DFT results

| Crystal | Space group | Functional | Remark | Energy relative to the composition-weighted average of AlBN2 and AlBP2 in their P-4m2 forms [meV per atom] |
|---|---|---|---|---|
| Al2B2PN3 | Fmm2 | PET-OMat-S (machine-learned potential) | doubtful: the cell and its end members may not have kept one structure | 263.0 |